{"formula": "clean TiN(100) slab", "case": "I atom (in I3Si; bonded to Si, and to Ti of the surface; one of 2 alike) of reacted SiI4 (split into I3Si (on Ti) and I (on Ti)), coverage 0.86 per nm²", "xc": "RPBE ΔSCF on r²SCAN+rVV10 geometries", "remark": "its lab check passed, but had no case like this; other products may be lower", "I 3d5/2 binding energy (referenced to the Fermi level, calibrated to one measured line) [eV]": 620.22}